First-principles data

DFT (r2SCAN) gives the lanthanum yttrium copper silicide LaYCuSi<sub>3</sub> (Fmmm) a permittivity at 633 nm (ε1) of -1.0 and a permittivity at 633 nm (ε2) of 22.
hybrid DFT (HSE06) gives the thallium scandium bromide Tl<sub>4</sub>ScBr<sub>7</sub> (C2/m) a computed band gap of 3.09 eV.
r2SCAN+rVV10 predicts that CH<sub>6</sub>MnN<sub>10</sub> (P2<sub>1</sub>/c) has an electrons per atom (filled shells, Mn 3d) of 5.2, a band centre from the valence band top (filled shells, Mn 3d) of -2.07 eV, an electrons per atom (filled shells, C 2p) of 3.1, a band centre from the valence band top (filled shells, C 2p) of -6.28 eV, an electrons per atom (filled shells, N 2p) of 3.3 and a band centre from the valence band top (filled shells, N 2p) of -5.86 eV.
r2SCAN+rVV10 gives C<sub>7</sub>H<sub>5</sub>O<sub>2</sub>I (P2<sub>1</sub>) an elastic constant (C11) of 14.6 GPa, an elastic constant (C12) of 10.4 GPa, an elastic constant (C13) of 8.3 GPa, an elastic constant (C22) of 22.4 GPa, an elastic constant (C23) of 16.4 GPa and an elastic constant (C33) of 31.6 GPa.